Calculated properties

r2SCAN+rVV10 gives the reaction O-ZnCl* + Sb(SiMe3)3 → O-Zn(Sb(SiMe3)2)* + SiMe3Cl (ligand swap with a co-reactant; following O-H* + ZnCl2 → O-ZnCl* + HCl; the grafted Zn is bonded to one O and one OH of the surface) on α-cristobalite SiO2(101) with single silanols (one OH per surface Si) at 4.9 per nm² (surface supercell of 1.63 nm²) a transition-state interatomic distance of the Zn–Sb bond made in the reaction of 2.49 Å, a transition-state interatomic distance of the Si–Cl bond made in the reaction of 2.44 Å, a transition-state interatomic distance of the Sb–Si bond broken in the reaction of 3.06 Å, a transition-state interatomic distance of the Zn–Cl bond broken in the reaction of 2.62 Å and a lower limit of the transition-state imaginary frequency of 113 cm^-1.